Computed values

Q: What does PET-OMat-S (machine-learned potential) give for cubic dicalcium stannide (Fm-3m)?
A: The Hill-averaged shear modulus G_H is 20.55 GPa, the Young's modulus E in the Hill approximation is 50.35 GPa, the elastic stiffness coefficient c11 is 63.42 GPa, the elastic stiffness coefficient c12 is 14.05 GPa, the elastic stiffness coefficient c44 is 18.18 GPa and the polycrystalline Poisson's ratio ν (Hill average) is 0.225.

Task: estimate the MACE-MPA-0 (machine-learned potential) result for MgCd2ZnO4 (Pm).
Answer: Hill-averaged shear modulus G_H 27.88 GPa, Young's modulus E in the Hill approximation 76.69 GPa, polycrystalline Poisson's ratio ν (Hill average) 0.375, polycrystalline longitudinal sound velocity 5.075 km s⁻¹, transverse elastic wave velocity in the polycrystal 2.267 km s⁻¹ and θ_D from the mean sound velocity 312.4 K

Q: What does MACE-MPA-0 (machine-learned potential) give for InGa4AlSb6 (P3m1)?
A: The Hill-averaged shear modulus G_H is 24.15 GPa, the Young's modulus E in the Hill approximation is 61.96 GPa, the elastic stiffness coefficient c11 is 80.31 GPa, the elastic stiffness coefficient c12 is 34.64 GPa, the elastic stiffness coefficient c13 is 25.20 GPa and the elastic stiffness coefficient c33 is 97.00 GPa.

Task: estimate the PET-OMAD-S (machine-learned potential) result for PtZn (P4/mmm) (lattice fixed to that of NiZn).
Answer: Hill-averaged shear modulus G_H 158.7 GPa, Young's modulus E in the Hill approximation 430.7 GPa, elastic stiffness coefficient c11 785.4 GPa, elastic stiffness coefficient c12 330.5 GPa, elastic stiffness coefficient c13 441.6 GPa and elastic stiffness coefficient c33 559.8 GPa

Q: What does DFT-r2SCAN give for cubic perovskite barium metatitanate (pressure: 4 GPa, input structure: I4/mcm)?
A: The Hill-averaged shear modulus G_H is 126.6 GPa, the Young's modulus E in the Hill approximation is 313.2 GPa, the elastic stiffness coefficient c11 is 346.8 GPa, the elastic stiffness coefficient c12 is 124.4 GPa, the elastic stiffness coefficient c44 is 138.0 GPa and the enthalpy relative to the Pm-3m phase is -0.15 meV/atom.
Measurements on BaTiO3 (P4mm) at ambient pressure find a shear modulus of 37 GPa (298 K). Measurements on BaTiO3 (cubic, Pm-3m) at ambient pressure find a Young's modulus of 120 GPa (ceramic, above Tc), a C11 of 214 GPa, a C12 of 140 GPa and a C44 of 119 GPa.

Q: What does PET-OMat-S (machine-learned potential) give for Zn7Cu3 (C2)?
A: The Hill-averaged shear modulus G_H is 44.45 GPa and the Young's modulus E in the Hill approximation is 116.0 GPa.

Task: estimate the DFT-PBEsol result for lunar caustic (AgNO3) (R-3c).
Answer: Hill-averaged shear modulus G_H 8.01 GPa, Young's modulus E in the Hill approximation 22.70 GPa, elastic stiffness coefficient c11 69.69 GPa, elastic stiffness coefficient c12 51.01 GPa and elastic stiffness coefficient c13 39.56 GPa

Task: estimate the SevenNet-0 (machine-learned potential) result for Hf2NbC3 (P-3m1).
Answer: Hill-averaged shear modulus G_H 144.2 GPa, Young's modulus E in the Hill approximation 366.8 GPa, elastic stiffness coefficient c11 446.4 GPa, elastic stiffness coefficient c12 159.1 GPa, elastic stiffness coefficient c13 196.5 GPa and elastic stiffness coefficient c33 416.8 GPa

Q: What does SevenNet-l3i5 (machine-learned potential) give for L12 Pt3Pb?
A: The Hill-averaged shear modulus G_H is 38.51 GPa, the Young's modulus E in the Hill approximation is 107.4 GPa, the elastic stiffness coefficient c11 is 214.8 GPa, the elastic stiffness coefficient c12 is 147.8 GPa, the elastic stiffness coefficient c44 is 42.26 GPa and the polycrystalline Poisson's ratio ν (Hill average) is 0.395.

Q: What does PET-OMat-S (machine-learned potential) give for Ag3NbS2Te2 (Cmm2)?
A: The Hill-averaged shear modulus G_H is 9.48 GPa and the Young's modulus E in the Hill approximation is 26.48 GPa.

Task: estimate the PET-OMat-S (machine-learned potential) result for FeAlO3 (R32).
Answer: Hill-averaged shear modulus G_H 107.4 GPa, Young's modulus E in the Hill approximation 275.1 GPa, polycrystalline Poisson's ratio ν (Hill average) 0.281, polycrystalline longitudinal sound velocity 8.843 km s⁻¹, transverse elastic wave velocity in the polycrystal 4.881 km s⁻¹ and θ_D from the mean sound velocity 760.9 K

Task: estimate the SevenNet-l3i5 (machine-learned potential) result for PdNiSn2 (Pmc2_1).
Answer: Hill-averaged shear modulus G_H 17.03 GPa, Young's modulus E in the Hill approximation 48.04 GPa, polycrystalline Poisson's ratio ν (Hill average) 0.410, polycrystalline longitudinal sound velocity 3.511 km s⁻¹, transverse elastic wave velocity in the polycrystal 1.372 km s⁻¹ and θ_D from the mean sound velocity 175.2 K

Task: estimate the DFT-PBEsol result for BAl3Sb2As2 (Amm2).
Answer: Hill-averaged shear modulus G_H 37.50 GPa, Young's modulus E in the Hill approximation 94.93 GPa, polycrystalline Poisson's ratio ν (Hill average) 0.266, Vickers hardness (empirical model) 5.663 GPa, polycrystalline longitudinal sound velocity 5.208 km s⁻¹ and transverse elastic wave velocity in the polycrystal 2.942 km s⁻¹

Task: estimate the PET-MAD-S 1.6 (machine-learned potential) result for In6PAs3Sb2 (P3m1).
Answer: Hill-averaged shear modulus G_H 23.27 GPa, Young's modulus E in the Hill approximation 60.69 GPa, elastic stiffness coefficient c11 87.03 GPa, elastic stiffness coefficient c12 35.48 GPa, elastic stiffness coefficient c13 30.94 GPa and elastic stiffness coefficient c33 95.82 GPa

Task: estimate the DFT-PBEsol result for Li3CaGaTe4 (P-43m).
Answer: Hill-averaged shear modulus G_H 13.42 GPa, Young's modulus E in the Hill approximation 35.47 GPa, elastic stiffness coefficient c11 49.77 GPa, elastic stiffness coefficient c12 24.74 GPa and elastic stiffness coefficient c44 14.06 GPa

Q: What does PET-OMat-S (machine-learned potential) give for MnFe2CoNi8 (Pmm2)?
A: The Hill-averaged shear modulus G_H is 91.79 GPa, the Young's modulus E in the Hill approximation is 233.5 GPa, the polycrystalline Poisson's ratio ν (Hill average) is 0.272, the polycrystalline longitudinal sound velocity is 5.813 km s⁻¹, the transverse elastic wave velocity in the polycrystal is 3.254 km s⁻¹ and the θ_D from the mean sound velocity is 483.5 K.